Within binary-encounter-Bethe (BEB) theory on G0W0 levels//ωB97X-D3(BJ), gaseous TaF4(OSiMe3) (name: tetrafluoro(trimethylsiloxo)tantalum) (remark: not checked against measurements) is found to have a peak total electron-impact ionisation cross-section of 21.4 Å² and an incident electron energy at maximum ionization cross section of 92 eV.

Within binary-encounter-Bethe (BEB) theory on G0W0 levels//ωB97X-D3(BJ), gaseous Fe(acac)2 (name: bis(acetylacetonato)iron) (remark: not checked against measurements) is found to have a peak total electron-impact ionisation cross-section of 35.4 Å² and an incident electron energy at maximum ionization cross section of 83 eV.

Within binary-encounter-Bethe (BEB) theory on Hartree-Fock orbitals with an ωB97M-V threshold, gaseous LaCl2(OtBu) (name: (tert-butoxo)dichlorolanthanum) (remark: not checked against measurements) is found to have a peak total electron-impact ionisation cross-section of 22.9 Å² and an incident electron energy at maximum ionization cross section of 75 eV.

gaseous GeHMeCl (name: chlorohydrido(methyl)germanium) was studied in binary-encounter-Bethe (BEB) theory on Hartree-Fock orbitals with an ωB97M-V threshold (remark: this method missed its lab check), where its peak total electron-impact ionisation cross-section equals 9.96 Å².

Within binary-encounter-Bethe (BEB) theory on Hartree-Fock orbitals with an ωB97M-V threshold, gaseous GeCp(OH) (name: (cyclopentadienyl)(hydroxo)germanium) (remark: this method missed its lab check) is found to have a peak total electron-impact ionisation cross-section of 16.0 Å².

gaseous SiF(OMe) (name: fluoro(methoxo)silicon) was studied in binary-encounter-Bethe (BEB) theory on Hartree-Fock orbitals with an ωB97M-V threshold (remark: this method missed its lab check), where its peak total electron-impact ionisation cross-section equals 7.70 Å².

Within binary-encounter-Bethe (BEB) theory on Hartree-Fock orbitals with an ωB97M-V threshold, gaseous SiFClBrI (name: bromochlorofluoroiodosilane) (remark: this method missed its lab check) is found to have a peak total electron-impact ionisation cross-section of 14.4 Å².

Within binary-encounter-Bethe (BEB) theory on Hartree-Fock orbitals with an ωB97M-V threshold, gaseous SiCl2(OEt) (name: dichloro(ethoxo)silicon) (remark: this method missed its lab check) is found to have a peak total electron-impact ionisation cross-section of 15.1 Å².